DFT results

1. tantalum mononitride (TaN) (P6̄2m), Ni dissolved, element-rich limits at μi = μi(pure element) or where a vacancy formation energy reaches zero, other compounds neglected: r2SCAN (remark: not checked against measurements; may not be converged with the cell's size; this route is in doubt) equilibrium activation energy of diffusion as an interstitial, from its most stable site (Ta-rich) 4.36 eV, equilibrium activation energy of diffusion as an interstitial, from its most stable site (N-rich) 7.06 eV